Calculations on an O atom (bonded to 3 In; 3.19 Å from the defect) at an O vacancy holding two H (charge 0; as two H on metals; the missing O was bonded to 2 In, 1 Ga and 1 Zn; nearest metals Zn at 2.1 Å, Ga at 2.1 Å, In at 2.2 Å, In at 2.3 Å and In at 3.4 Å) in amorphous indium gallium zinc oxide with an atomic ratio of In:Ga:Zn = 5:1:3 with r²SCAN (remark: not checked against measurements; a learned potential made the glass; with the core hole its sign may differ) yield an O 1s binding energy shift in the initial-state approximation, relative to the O mean in the pristine film of -0.19 eV and a defect-induced initial-state shift in the O 1s binding energy of the same atom of -0.07 eV.

Calculations on an O self-interstitial complexed with Zr substituting for La in hexagonal lanthanum oxide in P-3m1 (charge -1, atom: Zr with 5 O at 1.94 to 2.24 Å, part of the defect) with r2SCAN ΔSCF (remark: such values missed their lab check, which had only other elements) yield a Zr 3d BE shift referenced to the zirconium-on-lanthanum defect with charge +1 of -0.84 eV, an initial-state term of ΔE_B(Zr 3d) (reference: Zr on the La site, defect charge +1) of -1.02 eV and a core-hole screening contribution to the Zr 3d binding-energy shift with respect to substitutional Zr_La with charge +1 of 0.18 eV.

Calculations on the reaction CoCp(CO)2* → Co(CO)2* + (Cp)* on Co(0001) with harmonic transition-state theory on r2SCAN+rVV10//rev-vdW-DF2 (remark: the same calculation in rev-vdW-DF2 missed its lab check on barriers; its magnetic state may differ from rev-vdW-DF2's; the path may rise further; only an estimate, as no saddle converged) yield a log10(k_f/s⁻¹) at 200 °C of 0.4, a log10(k_f/s⁻¹) at 300 °C of 2.6, a log10(k_f/s⁻¹) at 400 °C of 4.2, a log10 of the reverse reaction rate per site in s⁻¹ at unit coverages and 300 °C of 1.5 and a base-10 logarithm of the reactive sticking coefficient at 300 °C of 0.0.

Calculations on polar orthorhombic (Pca21) HfO2 with La on 12.5% of the cation sites, Si on 6.25% of the cation sites and compensating vacancies on 3.12% of the O sites (stress-free, one quasi-random Hf26La4Si2O62 cell) with GGA-PBEsol yield a mean static dielectric constant at fixed strain of 24.8, a κ along the long axis a (static, fixed strain) of 23.0, a static relative permittivity ε_r along the b axis at constant strain of 26.7 and an ε_c at fixed strain (static, polar axis) of 24.8.

Calculations on the reaction N2H4* → 2 NH2* on Rh(111) precovered with 11.9 F per nm² (1.01 nm² cell) with RPBE//rev-vdW-DF2 (remark: any barrier to entering the layer is left out) yield an E_TS relative to the gas-phase reactant of 0.40 eV.

With r2SCAN+rVV10, we obtain for diamond(100)-(2×1), with one H on each dimer atom, after adsorbing 7.9 O per nm² (A = 1.01 nm² per surface cell) (remark: from a provisional projection) an average O–C ICOHP of added O atoms bonded to 1 C and 1 H of -12.20 eV, an average O–C bond order (ICOBI) for added O coordinated to 1 C and 1 H of 0.96, a mean H–O ICOHP for added O bonded to 1 C and 1 H of -9.11 eV and an avg. O–H ICOBI, added O coordinated by 1 C and 1 H atoms of 0.71.

Calculations on a Si atom (bonded to 2 O at 1.59 Å, 1 N at 1.82 Å and 1 Si at 2.37 Å; 1.3 Å from the defect's centre; 1.1 Å into the amorphous SiO2 from the interface at the N face (000-1) of GaN) at an O vacancy (charge 0; 1.3 Å into the amorphous SiO2 from the interface at the N face (000-1) of GaN) in a stack of SiO2/GaN system (polar GaN orientations) with PBEsol ΔSCF on HSE06 geometries (remark: atoms' shifts narrowly missed their lab check; one small model of the interface; the frozen core made Si's shifts 12% too large in test molecules) yield a Si 2p core-level shift with respect to the mean binding energy in the interior of a-SiO2 without the defect of -1.75 eV, a Si 2p initial-state shift with respect to the average binding energy in the interior of the amorphous SiO2 without the defect of -0.84 eV and a ΔBE(Si 2p), final-state component, w.r.t. avg. BE inside defect-free a-SiO2 of -0.91 eV.

With transition-state theory on r2SCAN+rVV10, we obtain for the reaction Ti(NMe2)3* → Ti(NMe2)2* + NMe2* (further dissociation; following Ti(NMe2)4 → Ti(NMe2)3* + NMe2*; the grafted Ti is bonded to three N of the surface) on bare β-Si3N4(0001) (lateral cell size 1.50 nm²) (remark: not checked against measurements; the saddle may be that of another motion) a log10 of the forward rate constant in s⁻¹ from the reactant state at 100 °C of 4.7, a log10 of the forward rate constant in s⁻¹ from the reactant state at 200 °C of 6.4, a log10 of the forward rate constant in s⁻¹ from the reactant state at 300 °C of 7.6 and a log10 of the forward rate constant in s⁻¹ from the reactant state at 400 °C of 8.4.

With rev-vdW-DF2, we obtain for the reaction SiBrCl2* → SiBrCl* + Cl* on Si-terminated HfSi(210) (axes b < c < a) a Si-Cl bond length in the transition state (breaking bond) of 2.85 Å, a magnitude of the TS imaginary frequency with the slab atoms held fixed of 94 1/cm, a net QTAIM charge on the adsorbate in the transition state of -0.92 e and a zero-point energy correction to the forward activation energy of -0.01 eV.

With r2SCAN+rVV10, we obtain for the band of the Si-O stretch of OH bonded to Si (mixed with the motion of the slab's own bonds; one mode per cell) at the reacting site after the step O-HfCl3* + H2Se → O-HfCl2(SeH)* + HCl (earlier: HfCl4 binds at O-H and loses Cl as HCl) on (101)-oriented alpha-cristobalite SiO2 with 4.9 Q3 Si-OH surface sites per nm² (A_cell = 1.6 nm²) (remark: such values missed their lab check in r2SCAN+rVV10; the product may have lower forms) a wave number (harmonic) of 945 1/cm and a harmonic wavenumber after deuteration (H → D) of 953 1/cm.

With RPBE//rev-vdW-DF2, we obtain for Al(C2H5)3 adsorbed on Al-terminated RuAl(100) precovered with 1.9 chd per nm² (1.61 nm² cell, chd: 1,3-cyclohexadiene) (remark: the same calculation in rev-vdW-DF2 missed its lab check on clean surfaces; the clean surface's cell may differ in width) a change in adsorption energy relative to the clean surface (positive = weaker binding) of 0.59 eV.

With r²SCAN, we obtain for a Be interstitial defect complexed with B substituting for Ga in wurtzite gallium nitride in P6_3mc (charge state 0) a N Bader charge (one atom, 1.2 Å from the defect center) of -2.08 e, a mean Bader charge per atom for 3 N atoms lying 2.0 Å from the defect center of -1.82 e, a mean Bader charge per atom for 2 Ga atoms lying 2.8 Å from the defect center of 1.61 e, a Ga Bader charge (one atom, 3.0 Å from the defect center) of 0.53 e, a mean Bader charge per atom for 2 Ga atoms lying 3.1 Å from the defect center of 1.61 e and a mean Bader charge per atom for 4 Ga atoms lying 3.3 Å from the defect center of 1.60 e.

With LC-ωPBE-D3(BJ)/SMD//B3LYP-D4, we obtain for Si-Ge bond breaking by H2O, with assistance from H3PO4, in the water-solvated Si(GeH3)2(OH)-GeH3 cluster model of SiGe (direct reaction in 1 M etchant without forming an adduct, 3 extra explicit solvent waters) (remark: this method missed its lab check; the change with temperature is unreliable; ωB97M-V's barriers for Ge and SiGe are far above those from measured etch rates) a log10(k_Eyring/s⁻¹) per bond at 80 °C with 1 mol/L etchant of -5.4 and a log10(k_Eyring/s⁻¹) per bond at 160 °C with 1 mol/L etchant of -4.1.

Calculations on an O atom (bonded to 2 Ga and 1 Zn; 3.67 Å from the defect) at interstitial H (charge -1; as a hydroxyl; nearest metals Ga at 2.4 Å, Ga at 2.5 Å, Ga at 2.6 Å, Ga at 2.8 Å and Zn at 3.0 Å) in amorphous gallium zinc oxide with an atomic Ga:Zn ratio of 2:1 with r²SCAN (remark: such values missed their lab check; a learned potential made the glass; metals trap two of the electrons; includes a lasting rearrangement of the glass) yield a ¹⁷O C_Q of 6.40 MHz and a quadrupole asymmetry parameter η of 0.43.

Calculations on an O atom (bonded to 2 Ga and 1 Zn; 3.25 Å from the defect) at interstitial H (charge -1; as a hydroxyl; nearest metals Zn at 2.4 Å, Ga at 2.4 Å, Zn at 2.4 Å, Zn at 2.7 Å and Ga at 3.1 Å) in amorphous indium gallium zinc oxide with an atomic ratio of In:Ga:Zn = 2:1:3 with LAK on r2SCAN geometries (remark: such values missed their lab check; a learned potential made the glass; it may ionize in a larger cell; metals trap two of the electrons, and in HSE06 such forms are almost never as stable as charge +1) yield a ¹⁷O C_Q of 4.24 MHz.

Calculations on dissociation of adsorbed Al(CH3)2ClI into Al(CH3)2I* and Cl* on Al-terminated ZrAl3(110) (D0₂₃ structure) with RPBE//rev-vdW-DF2 (remark: this method puts whole depositions too far uphill) yield a reaction energy relative to isolated adsorbed species, without coadsorbate interactions of -0.07 eV.

With r²SCAN, we obtain for an In atom (bonded to 6 O; 2.11 Å from the defect) at an O vacancy (charge +2; the missing O was bonded to 2 In and 1 Ga; nearest metals Ga at 1.7 Å, In at 2.1 Å, In at 2.3 Å, In at 3.2 Å and Ga at 3.3 Å) in amorphous In-Ga-Zn oxide (In:Ga:Zn = 3:1:1) (remark: such values missed their lab check, which had only other elements; a learned potential made the glass) a nuclear quadrupole interaction constant C_Q(¹¹⁵In) of -189 MHz and a quadrupole asymmetry parameter η of 0.64.

Calculations on the band of the scissor of CH2 bonded to C and three Ru (one mode per cell) at the reacting site before the step Et* → CH2=CH2* + H* (earlier: Et is adsorbed alone) on pristine Ru(0001) (A_cell = 1.0 nm²) with r2SCAN+rVV10 (remark: such values missed their lab check in r2SCAN+rVV10) yield a wave number (harmonic) of 1197 1/cm and a harmonic wavenumber after deuteration (H → D) of 836 1/cm.

Calculations on a Ga atom (neighbours O at 1.86, 1.91, 1.93 and 1.97 Å; nearest metal In at 3.08 Å; 2.0 Å from the defect) at an O vacancy (charge +1; the missing O was bonded to 1 In and 2 Ga; nearest metals Ga at 2.0 Å, In at 2.0 Å, Ga at 2.5 Å, Ga at 3.0 Å and Ga at 3.4 Å) in amorphous In-Ga oxide (In:Ga = 1:2) with LAK on r2SCAN geometries (remark: a learned potential made the glass; this form is never the stable one in HSE06) yield a s-orbital spin population in the atom's PAW sphere of 0.013 electrons, a spin-up minus spin-down p occupancy of the atom's PAW sphere of 0.014 electrons and a d-projected spin population within the atomic PAW sphere of 0.007 electrons.

With r²SCAN, we obtain for a H interstitial defect complexed with a vacancy on the O sublattice in α-quartz germanium dioxide in P3_121 (charge -1, C2 symmetry, local vibrational mode: the 3rd highest of 4, mostly of atoms other than the defect's H, in a phonon gap) (remark: the structure may be metastable in r2SCAN) a mode kinetic energy fraction on O at 0.97 Å from the defect's H of 0.31, a mode kinetic energy fraction on the larger contributor of 2 nearby O atoms of 0.18, a mode kinetic energy fraction on the smaller contributor of 2 nearby O atoms of 0.13 and a fraction of the mode's kinetic energy on a nearby Ge atom of 0.06.

Calculations on CH3OH* → CH3O* + H* on Mo(110) precovered with 3.6 PF3/nm² (lateral cell area: 1.12 nm²) with harmonic transition-state theory on rev-vdW-DF2 (remark: this method missed its lab check on clean surfaces' barriers) yield a log10(k_f/s⁻¹) at 200 °C of 10.4, a log10(k_f/s⁻¹) at 300 °C of 10.9, a log10(k_f/s⁻¹) at 400 °C of 11.3 and a log10 of the reverse reaction rate per site in s⁻¹ at unit coverages and 300 °C of -2.0.

Calculations on Pmc21 MgZnO2 doped with 1.3×10^21 cm^-3 Sn on Mg sites (6.25% substitution) (ordered alloy, periodically repeated neutral dopants, lattice constants fixed at the undoped r2SCAN values, no SOC) with HSE06 on r2SCAN geometries (remark: not checked against measurements; one dopant per cell can't show mixed charge states) yield a number of free carriers per dopant atom in the host bands of 0.00.

With r²SCAN, we obtain for orthorhombic Rh2Si in Pnma (Co2Si-type, b < a < c, uniaxial tension along [100], all other stress components relaxed) a [010] lateral strain at a longitudinal tensile strain of 15% of -4.7 %, a [010] lateral strain at a longitudinal tensile strain of 17.5% of -5.4 %, a [010] lateral strain at a longitudinal tensile strain of 18.8% of -5.7 %, a [010] lateral strain at a longitudinal tensile strain of 20% of -5.9 % and a [010] lateral strain at a longitudinal tensile strain of 22.5% of -6.3 %.

With TASK on r2SCAN geometries, we obtain for AlP (space group F-43m) doped with 3.8×10²⁰ cm⁻³ Ge occupying 1.56% of the P sublattice (neutral impurities periodically arranged on sites of 3m symmetry, undoped crystal's r2SCAN cell dimensions, no spin-orbit interaction) (remark: not checked against measurements; another form is close in energy, and other methods may prefer it; the valence band edge is ill-defined) a calculated mean energy of the majority-spin Ge p level in the gap relative to the VBM of 0.01 eV, a calculated majority-spin Ge p gap-level bottom above the VBM of -0.22 eV, a calculated upper band edge of the in-gap Ge p level (majority spin) above the VB edge of 0.19 eV, an electron occupancy of the spin-up (majority) Ge p level in the gap of 100 % and a fraction on the germanium atom of the majority-spin Ge p level in the gap of 28 %.